DFT results

crystal	space group	theory	remark	magnetic moment [μB per atom]
Ni8Zn7CuO16	C2/m, no. 12	HSE	-	0.0
Ge4TeS3	P-1	r2SCAN+D4	-	0.0
PaB12	Fm-3m, no. 225	r²SCAN	-	0.0
V2Ho2O7	Fd-3m, no. 227	r²SCAN	4f moments left out	0.2
V8Zn16Bi7LuO48	P1, no. 1	HSEsol	-	0.0
Hf6CuN4	R-3m, no. 166	r²SCAN	-	0.0
PbZr15O32	P1	r2SCAN0	-	0.0
MgAg2SiSe4	Pc, no. 7	r²SCAN	-	0.0
CrInCdS4	Imma, no. 74	r2SCAN+rVV10	-	0.0
Mo7Nb3	C2/m, no. 12	r²SCAN	-	0.0
ZrZn2Ge2	Cmcm	r²SCAN	-	0.0
In3RhMgY	Pmma, no. 51	r²SCAN	-	0.0